DFT results

compound  symmetry  system  functional  remark  enthalpy of formation [eV per atom]  observed
SiGe3  P3m1  -  SCAN  doubtful: it includes the strain energy of another functional's geometry  0.04  -
B5N3Sb2  R3m  -  SCAN  doubtful: it includes the strain energy of another functional's geometry  0.28  -
TiMoC2  R-3m  -  PET-OMat-S (machine-learned potential)  -  -0.48  -
MnNiPI  P3m1  -  PET-OMat-S (machine-learned potential)  -  -0.11  -
Ge2Si3C3Sn2  P3m1  -  r2SCAN+rVV10  doubtful: it includes the strain energy of another functional's geometry  0.40  -
GaAlP2  P3m1  P3m1 ordered phase, 38% dissimilar pairs  PBE+D3(BJ)  doubtful: it includes the strain energy of another functional's geometry  -0.53  -
Eu3MnTa2O9  P-3m1  -  PBE+U  -  -3.24  -
Ge6SiC5  Cm  -  r²SCAN  -  0.71  -
In2AlPAs2  I-4m2  -  LDA  -  -0.30  -
Hf8C3N3  C2/m  C2/m ordered phase, 67% dissimilar pairs  MS2  doubtful: it includes the strain energy of another functional's geometry  -1.23  -
Pt5Ge2Si3  C2/m  -  LDA  doubtful: it includes the strain energy of another functional's geometry  -0.37  -
LaAl2  P6/mmm  -  LDA  -  -0.45  LaAl2 (Fd-3m): formation enthalpy -150.7 kJ/mol